* trigonal TiTaNb2C2 (space group P3m1, trigonal): GGA-PBEsol (remark: doubtful) free-carrier plasma energy in the ab plane 3.207 eV
* rhombohedral LuInSe2 (space group R3m, rhombohedral): N12 formation energy -1.10 eV/atom
* orthorhombic Ba2P (space group Pnnm, orthorhombic): HSE06 hybrid DFT VRH shear modulus G 10.13 GPa, VRH-averaged elastic modulus E 26.67 GPa, VRH Poisson's ratio 0.316, speed of sound (longitudinal, polycrystalline) 3.210 km/s, v_t (polycrystal) 1.664 km/s, Debye characteristic temperature from elastic data 154.5 K
* trigonal RbKZn2As2 (space group P-3m1, trigonal): PET-OMat-S (machine-learned potential) VRH shear modulus G 22.49 GPa, VRH-averaged elastic modulus E 53.83 GPa, elastic stiffness constant C11 91.69 GPa, elastic stiffness constant C12 19.47 GPa, elastic stiffness constant C13 6.97 GPa, elastic stiffness constant C33 40.70 GPa
* hexagonal ScCuGe (space group P-62m, hexagonal): DFT-LDA (remark: doubtful: it includes the strain energy of another functional's geometry) formation energy -0.71 eV/atom
* monoclinic La2CuAl3 (space group Cm, monoclinic): GGA-PBEsol (remark: without LO-TO splitting) highest Γ-point phonon frequency 311 cm-1
* monoclinic ordered Sn0.1Si0.3Ge0.6 (space group Cm, monoclinic), at 8 GPa: PET-OMat-S (machine-learned potential) (remark: without LO-TO splitting) highest Γ-point phonon frequency 431 cm-1
* rhombohedral NaAgGa2O4 (space group R-3m, rhombohedral), m/n superlattice, m = 1, n = 1: r2SCAN meta-GGA strong-absorption onset (α = 10 μm⁻¹) 3.487 eV, 589 nm reflectivity 15.57 %, refractive index at 589 nm 2.303, extinction coefficient k at 589 nm 0.043, refractive index at 193 nm 1.441, extinction coefficient k at 193 nm 0.574